Calculated properties

Compound & Space group & Case & Method & Remark & Result \\
\hline
Au₇In₃Sn₂Bi₃ & P3m1, #156 & - & DFT-PBE & - & N(E) within ~0.4 eV of EF 0.427 states/eV per atom \\
MoWS6 & P4mm & - & PET-MAD-S 1.6 (machine-learned potential) & doubtful: it relaxed to a cell whose proportions differ from the given one's by over 8% & wavenumber of the lowest-lying optical phonon at the Brillouin zone centre (negative if imaginary) -62.35 1/cm \\
Ge₂SnTiO₆ & P4/mmm, #123 & - & DFT-HSE06 & - & computed band-gap energy 2.75 eV \\
Pd₂GeBi & Cm, #8 & external pressure of 7.5 GPa & DFT-PBEsol & - & N(E) within ~0.2 eV of EF 0.325 states/eV per atom \\
Tl2Na3Ag3Se4 & Cm & - & DFT-PBE & doubtful & electron effective mass 0.59 mₑ \\
RhCo3 & Pm-3m & - & PET-OMat-S (machine-learned potential) & without LO-TO splitting & highest Γ-point phonon frequency 220 1/cm \\
NiGeC & F-43m, #216 & - & DFT-PBEsol & - & ΔHf 1.02 eV atom⁻¹ \\
TlAu₃O₂ & P-3m1, #164 & - & DFT-PBE & - & C44 0.57 GPa \\
MnPdTe₂ & P-3m1, #164 & uniaxially strained by -1% along [0001] & SevenNet-0 (machine-learned potential) & - & E_strain 0.386 meV atom⁻¹; stress along the uniaxial loading direction (positive for tension) -0.538 GPa \\
rock-salt CrN & Fm-3m, #225 & - & PET-OMat-S (machine-learned potential) & not the ground state & polycrystalline longitudinal sound velocity 7.826 km/s; S-wave velocity of the polycrystalline material 4.672 km/s; ΘD (elastic) 745.9 K \\
LaNiGa₂ & Cmmm, #65 & external pressure of 12 GPa & DFT-PBEsol & - & a 4.058 Å; b lattice parameter 16.97 Å; cell parameter along the c axis 4.014 Å; crystallographic density Dx 8.097 g/cm3; average nearest-neighbor distance ⟨dNN⟩ 2.523 Å; shortest bond length from La to its first coordination sphere 3.078 Å \\
HfSi₂C₃ & P3m1, #156 & - & SevenNet-l3i5 (machine-learned potential) & without LO-TO splitting & highest Γ-point phonon frequency 915 1/cm \\